DFT results

the reaction SiHBr* → SiH* + Br* on Mo(321) by optB88-vdW//rev-vdW-DF2 (remark: the same calculation in rev-vdW-DF2 missed its lab check; no saddle, as the path falls straight to the products) -> peak energy of the proposed reaction pathway with respect to the adsorbed reactant 0.06 eV